| crystal | case | functional | remark | result |
|---|---|---|---|---|
| Si(111) with each topmost Si atom capped by a single H | band of the rock of CH3 bonded to C (mixed with the C-C stretch of CH3 bonded to C; the higher in wavenumber of 2 such; 3 modes per cell) at the reacting site after the step Si-H* + Hf(NEtMe)4 → Si-Hf(NEtMe)3* + HNEtMe, cell area 1.2 nm² | rev-vdW-DF2 | not checked against measurements; the product may have lower forms | infrared intensity (per cell, field normal to the surface) 0.5 km/mol |
| amorphous SiO2 with 4.1 OH per nm² | band of the bend of OH bonded to Si (mixed with the Si-O stretch of OH bonded to Si; one mode per cell) at the reacting site after the step O-H* + SiHCl3 → O-SiHCl2* + HCl, 1.5 nm² cell | DFT-PBEsol | not checked against measurements; one small patch, and a learned potential made the glass; the product may have lower forms; rough, from few k-points | infrared intensity (per cell, summed over both in-plane directions) 380 km/mol |
| β-Si3N4(0001) (NH2: 6.0 nm⁻², NH: 6.0 nm⁻²) | band of the antisymmetric deformation of CH3 bonded to O (mixed with the antisymmetric deformation of CH3 bonded to C; 2 modes per cell) at the reacting site after the step N-H* + Hf(MeCp)2Me(OMe) → N-Hf(MeCp)2(OMe)* + CH4, cell area 1.5 nm² | rev-vdW-DF2 | not checked against measurements; the product may have lower forms | infrared intensity (per cell, field normal to the surface) 5.4 km/mol |